First-principles data

ZnAl4As4S (space group R3m) was studied in TASK, where its mh* (harmonic average over directions) equals 0.395 m₀.
Within r2SCAN meta-GGA, Sc2AlSb (space group Cmcm) is found to have a formation energy per atom of -0.7 eV/atom.